First-principles data

[r²SCAN] zinc blende ZnS, sulfur-on-zinc antisite defect (S(Zn)), charge state 0 (remark: such values missed their lab check, which had only other elements): S 2p binding energy shift relative to defect-free bulk in the initial-state approximation (single atom 0.0 Å from the defect centre) = 1.41 eV, initial-state contribution to the S 2p XPS binding-energy shift from the pristine crystal, averaged over 2 atoms 2.2 Å from the defect centre = 0.85 eV, S 2p binding energy shift relative to defect-free bulk in the initial-state approximation (single atom 2.6 Å from the defect centre) = -0.19 eV, S 2p binding energy shift relative to defect-free bulk in the initial-state approximation (single atom 3.2 Å from the defect centre) = -1.03 eV, Zn 2p binding energy shift from the defect-free crystal in the initial-state approximation, for one atom 3.3 Å from the defect centre (lower value of 2 site types at this distance) = -0.10 eV, initial-state Zn 2p core-level binding energy shift relative to the pristine crystal, averaged over 2 atoms at 3.3 Å from the defect center (higher value of 2 inequivalent site types at that distance) = 0.07 eV
[r²SCAN] 2H-MoS2 in P63/mmc, F on S's site next to P on S's site, 2H polytype, at the measured lattice, charge 0 (remark: such values missed their lab check, which had only other elements): S 2p binding energy shift relative to defect-free bulk in the initial-state approximation (single atom 5.6 Å from the defect centre) = 0.16 eV